Simulation summary

Ru6ZnSi in P4/mmm; PET-OMat-S (machine-learned potential); volume: 13.7 Å³/atom